Simulation summary

| formula | symmetry | case | functional | remark | result |
|---|---|---|---|---|---|
| the gas-phase ion-pair formation e⁻ + SnF3(NH2) → SnF3⁻ + NH2⁺ + e⁻ | - | - | B2GP-PLYP-D3(BJ)//ωB97X-D3(BJ) | not checked against measurements | thermochemical threshold energy at 0 K 9.98 eV |
| the gas-phase dissociation SbOF3⁻ → SbF3 + O⁻ | - | - | ωB97M-V//ωB97X-D3(BJ) | not checked against measurements; unsure, as CCSD(T) disagrees | dissociation energy at 0 K 3.24 eV |
| the gas-phase dissociative electron attachment e⁻ + YF3 → YF2 + F⁻ | - | - | PBE0-D3(BJ)//ωB97X-D3(BJ) | not checked against measurements | thermochemical threshold energy at 0 K 3.29 eV |
| gas-phase dissociative ionization e⁻ + AsH2Et → AsHEt⁺ + H + 2 e⁻ | - | - | PBE0-D3(BJ)//ωB97X-D3(BJ) | not checked against measurements | thermochemical threshold energy at 0 K 10.90 eV |
| FSG dielectric (SiOF) with [F] = 7 at.% (Si₃₆F₈O₆₈) | - | one triplet O2 molecule, at one cell's bottleneck, in a ring of 11 Si and 11 O atoms, centred 2.22 Å from the nearest atom of the undisturbed glass, closest contact O to O 2.60 Å, at the transition state | r2SCAN+rVV10 | the glass is a bond-switching model; the search can miss sites where the gas takes an electron or reacts | harmonic wavenumber of the guest with the glass held still (highest mode) 1630 cm-1; harmonic wavenumber of the guest with the glass held still (2nd highest mode) 240 cm-1; harmonic wavenumber of the guest with the glass held still (3rd highest mode) 210 cm-1; harmonic wavenumber of the guest with the glass held still (4th highest mode) 130 cm-1; harmonic wavenumber of the guest with the glass held still (5th highest mode) 100 cm-1 |
| zinc-blende GaAs | F4̄3m, No. 216 | C interstitial (Cᵢ), charge +1, spin 1/2, about C2v symmetry, nucleus: As with 1 C at 1.92 Å and 3 Ga at 2.46 to 2.61 Å, 1.92 Å from the atom with the most spin, mean of 2 alike | r2SCAN on HSE06 geometries | the isotropic part lacks core polarization; in a test radical the isotropic part was over 25% off the all-electron value | isotropic ⁷⁵As hyperfine coupling a -15.4 MHz; axial ⁷⁵As hyperfine coupling b (A∥ = a + 2b) -8.46 MHz |
| the reaction CH3C(CH3)OH* → CH3C(CH3)O* + H* on Cu(111) | - | - | r2SCAN+rVV10//rev-vdW-DF2 | the same calculation in rev-vdW-DF2 missed its lab check | activation barrier from the adsorbed reactant 0.59 eV |
| beta-SiC | - | B substituting for C (BC), minimum-energy configuration at every charge state | DD-r2SCAN | not checked against measurements | isotropic principal value of the elastic dipole (positive if it expands the crystal) (charge -1, Fermi level at the valence band top) 7.9 eV |
| the gas-phase dissociative ionization e⁻ + Fe(O2CH)2 → Fe(O2CH)⁺ + O2CH + 2 e⁻ | - | - | ωB97M-V//ωB97X-D3(BJ) | not checked against measurements | thermochemical threshold energy at 0 K 12.40 eV |
| bare Ru(0001) versus methylated amorphous SiO2 (a model of SiOCH), with 2.8 Si-CH3 and 1.4 OH per nm² | - | initial uptake of (2,4-dimethylpentadienyl)(ethylcyclopentadienyl)ruthenium after the inhibitor (dimethylamino)trimethylsilane (100 Pa; a full layer wherever it stays), precursor at 10 Pa | transition-state theory on rev-vdW-DF2//r2SCAN+rVV10 (no better than guessing on published processes) | this method missed its lab check on sticking probabilities; first steps on ideal surfaces, not a film's selectivity; one patch of a glass that a learned potential made; the slab may have a lower form; this approach missed its lab check on selectivity; uptake on Ru(0001) may be too high; uptake on SiOCH is rough | log10 of the uptake rate on Ru(0001) over that on SiOCH (150 °C) 9.8; log10 of the uptake rate on Ru(0001) over that on SiOCH (250 °C) 7.2; log10 of the uptake rate on Ru(0001) over that on SiOCH (350 °C) 6.0 |
| Pca21-phase HfO₂ with silicon on 6.25% of its cation sites and charge-uncompensated vacancies on 1.56% of its O sites | - | fully relaxed at zero stress, one Hf₃₀Si₂O₆₃ special quasirandom structure, uniform switching path that exchanges the polar and spacer layers | r2SCAN+rVV10 | this method missed its lab check; another path to the same state is lower; real films switch at far lower fields | intrinsic coercive field from the path's steepest slope (forward) 13.0 MV/cm; intrinsic coercive field from the path's steepest slope (backward) 8.8 MV/cm |
| O interstitial at the asymmetric 86° (8 9̄ 1 5)/(4 3̄ 1̄ 1̄5) grain boundary in hcp Ru | - | site ranked 74 of 143 by stability with a machine-learned interatomic potential (1 = most stable), 0.97 solute atoms/nm² | r²SCAN | - | shortest O-Ru distance 2.00 Å; Bader charge of the O solute -0.99 e; Voronoi volume of the O solute 10.8 Å³ |
| amorphous InGaZnO₄ surface with OH at an areal density of 6.9 nm⁻² | - | Zn atom (bonded to 2 O of the surface) of the adsorbed product of the step O-H* + O-ZnEt* → (O)2Zn* + C2H6 (earlier: ZnEt2 binds at O-H and loses Et as C2H6), surface concentration Γ = 0.86 nm⁻² | r2SCAN on r2SCAN+rVV10 geometries | one small patch, and a learned potential made the glass; the surface is metastable, as it has a lower form; the product may have lower forms | Bader charge of Zn (ground state) 1.18 e; Bader charge of Zn (with the core hole, counting its charge) 1.73 e; adsorbate's gain of Bader electrons with the core hole (which overstates the charge transfer) 0.45 |
| clean Si(001)-2×1, with one Ga atom in the nearest like top site that isn't bonded to the site | - | reaction Si2H6(g) → Si2H5* + H* (dissociative adsorption) at the two atoms of one dimer (bare Si and bare Si), 2.36 nm² cell | transition-state theory on rev-vdW-DF2//r2SCAN+rVV10 | r2SCAN+rVV10 missed its lab check on barriers | log10 of the rate constant of crossing the barrier in s⁻¹ (from the adsorbed state, 800 °C) 10.3; log10 of the rate constant of crossing the barrier in s⁻¹ (from the adsorbed state, 1000 °C) 10.5 |
| H⁻ formation from gaseous MoO₂H by electron-induced ion-pair dissociation, leaving MoO₂⁺ | - | - | B2GP-PLYP-D3(BJ)//ωB97X-D3(BJ) | not checked against measurements; spin-contaminated | thermochemical threshold energy at 0 K 11.11 eV |
| bare W(110) surface | - | tetrakis(dimethylamido)zirconium adsorbed on a full inhibitor layer of acetylacetone (enol) (bound by Hacac → C5H7O2* + ½ H2; 2.7 per nm²), less one molecule per cell,, surface cell area 1.48 nm² | transition-state theory on r2SCAN+rVV10 | not checked against measurements; with estimated vibrations | log10 of the rate constant of molecular desorption in s⁻¹ (150 °C) 12.3 |
| B(C₆H₄O₂)(OH)₂⁻ (aq) | - | tetrahedral, singlet, ligand bound by 2 phenolic O; ligand, in any protonation state: catecholate | ωB97M-V/SMD//B3LYP-D4 with 12 explicit outer waters | - | total intrinsic atomic orbital charge on the outer waters -0.23 e |
| Cl⁻ formation from gaseous PtOCl₂ by electron-induced ion-pair dissociation, leaving PtOCl⁺ | - | - | B2GP-PLYP-D3(BJ)//ωB97X-D3(BJ) | not checked against measurements; a ground state's spin is unsure | thermochemical threshold energy at 0 K 9.12 eV |
| cubic diamond (C) | - | substitutional Cu (CuC), net charge: -1, unpaired electrons: 2, free-carrier scattering omitted | r2SCAN + T-matrix and Boltzmann transport | this method missed its lab check on dopants that give free carriers; leaves out scattering by the defect's spin or reorientation; rough, as it's largely extrapolated to long waves; rough, as its spin state depends on the k-points | lattice thermal conductivity at 300 K (1e21 defects/cm³) 120 W/(m K) |
| Cl atom transfer from adsorbed MoO₂Cl to the Si-terminated Mo₃Si(110) surface, leaving MoO₂* | - | - | harmonic transition-state theory on RPBE//rev-vdW-DF2 | - | log10 of the forward rate constant in s⁻¹ (200 °C) 8.1; log10 of the forward rate constant in s⁻¹ (300 °C) 8.9; log10 of the forward rate constant in s⁻¹ (400 °C) 9.5; log10 of the backward rate constant in s⁻¹ (300 °C, per site at unit coverages) 7.8 |
| hydroxylated monoclinic HfO2(-111), with 2.3 terminal OH and 2.3 bridging OH per nm² | - | surface O atom (bonded to 2 Hf, and to Hf of the adsorbate; 0.7 Å below the adsorbate-free surface's top heavy atom) beside the adsorbed product of the step O-H* + O-Hf(NEt2)3* → (O)2Hf(NEt2)2* + HNEt2 (earlier: Hf(NEt2)4 binds at O-H and loses NEt2 as HNEt2), coverage 0.76 per nm² | r2SCAN+rVV10 | the product may have lower forms | shortest bond length O-Hf 2.02 Å; longest bond length O-Hf 2.15 Å; bond length O-Hf (to the adsorbate) 2.06 Å |
| fcc Ir | Fm3̄m, No. 225 | diffusion of Ir-site Ti via Ir vacancies, path: the lowest for long-range travel | RPBE | - | migration barrier 2.47 eV |
| undercoordinated Si atom with three C neighbours near the interface of 4H-SiC/SiO₂ on the polar faces of the 4H-SiC | - | 0.8 Å into the 4H-SiC from interface 1, the Si face, (0001), of 4H-SiC against SiO2, total charge 0, reaction: Si• + NH3 → Si-NH2 + H | r2SCAN+rVV10 | one path at one site in one model; an end point may not be fully relaxed; more than one step, with one saddle converged; not checked against measurements | reverse barrier 0.39 eV |
| gas-phase ion-pair formation e⁻ + Hf(OMe)4(NCMe) → Hf(OMe)3(NCMe)⁺ + OCH3⁻ + e⁻ | - | NCMe: acetonitrile | B2GP-PLYP-D3(BJ)//ωB97X-D3(BJ) | not checked against measurements | thermochemical threshold energy at 0 K 7.36 eV |
| (101̄4)-oriented NiCl₂ surface | - | reaction Ni* + PF3(g) → Ni(PF3)* at a top Ni atom (originally bonded to 5 Cl), 1.44 nm² supercell | ωB97M-V//r2SCAN+rVV10 | not checked against measurements | reaction energy of the ligand's uptake -0.57 eV |
| low quartz (SiO₂) | - | C interstitial (Cᵢ), charge -1, spin 1/2, about C1 symmetry, nucleus: O with 2 Si at 1.61 to 1.63 Å, 2.87 Å from the atom with the most spin, the higher in isotropic coupling's size of 2 such | HSE | - | principal ¹⁷O hyperfine value (smallest in size) -2.82 MHz; principal ¹⁷O hyperfine value (middle in size) -2.91 MHz; principal ¹⁷O hyperfine value (largest in size) -12.5 MHz; core-polarization part of the isotropic ¹⁷O hyperfine coupling 2.35 MHz |
| gaseous TiCl2(OEt) | - | name: dichloro(ethoxo)titanium | ωB97M-V//ωB97X-D3(BJ) | spin-contaminated | change in the anion's energy on relaxing from the neutral's geometry -0.43 eV |
| a-In-Ga-O (In:Ga = 1:1) containing an O_i defect | - | at a site where it rests at charge 0 as a peroxide ion, with O bonded to Ga at 1.92 Å, Ga at 2.08 Å, In at 2.56 Å, and O bonded to Ga at 2.07 Å, In at 2.12 Å | HSE06 (relaxed in HSE06) | a learned potential made the glass; not checked against measurements, and a related check on crystals missed; one site in one model | transition level below conduction band (0/-1) 0.59 eV; transition level below conduction band (-1/-2) 0.89 eV; transition level above valence band (0/-2) 2.16 eV; transition level above valence band (0/-1) 2.31 eV; transition level above valence band (-1/-2) 2.01 eV |
| a-In-Zn-O (cation ratio In:Zn = 1:1) | - | O atom (neighbours In at 2.07 Å (which has 4 O), Zn at 2.10 Å (5 O), In at 2.12 Å (5 O), In at 2.16 Å (5 O); 2.83 Å from the defect) with the most spin in its sphere at an O vacancy (charge +1; the missing O was bonded to 3 In; nearest metals In at 2.2 Å, In at 2.2 Å, In at 2.4 Å, Zn at 3.2 Å and Zn at 3.4 Å) | r²SCAN | a learned potential made the glass; it may ionize in a larger cell; this form is never the stable one in HSE06 | net s spin on the atom (in its PAW sphere) 0.009 electrons; net p spin on the atom (in its PAW sphere) 0.077 electrons |
| the transition state of the gas-phase oxidative addition Pt(CH2CHCH2)2 + H2 → PtH2(CH2CHCH2)2 | - | singlet path | ωB97X-D3(BJ) | - | H-H distance (breaking bond) 1.10 Å; H-H Mayer bond order (breaking bond) 0.46; Pt-H distance (forming bond) 1.65 Å; Pt-H Mayer bond order (forming bond) 0.54 |
| an N dangling bond (backed by two Si) near the interface of Si3N4 on Si(001) | - | 4.4 Å into the amorphous Si3N4 from interface 1, total charge 0, reaction: N• + H2 → N-H + H | HISS | one path at one site in one model; the products have a lower arrangement; not checked against measurements | energy of the final state relative to the neutral dangling bond alone and H2 in the gas 0.07 eV |
| Nb3Al | Pm-3n | jump of one host Nb atom into a neighboring Nb vacancy, 2.59 Å jump with fractional vector 0.5, 0, 0 | RPBE | not checked against measurements; the lattice has imaginary phonons in one or more functionals | energy barrier 0.31 eV |